First-principles data

At the PBEsol level, Ge substituting for Al in MoAl (space group Fd-3m) (1 in 16) (remark: doubtful: the average over energy may be far from the value at the Fermi level itself, and can even change the other way) shows a density of states within about 0.4 eV of the Fermi level of 0.360 states/eV per atom.
At the vdW-DF3-opt1 level, NiGeP3 (space group Cc, monoclinic) shows a density of states within about 0.4 eV of the Fermi level of 0.303 states/eV per atom.
According to HSE06, an iron dopant on a niobium site in Nb3S4 (space group P63/m, hexagonal) (on 1 of 12 sublattice sites) has a density of states within about 0.4 eV of the Fermi level of 0.257 states/eV per atom, a spin polarisation near the Fermi level of 2.61 %, a net spin moment of the cell of 2.483 μB and a largest spin moment on one atom of 3.267 μB.
According to optB88-vdW, a selenium dopant on a chlorine site in YbH2O2Cl (space group P21/m, monoclinic) (on 1 of 4 sublattice sites) has a density of states within about 0.4 eV of the Fermi level of 0.121 states/eV per atom.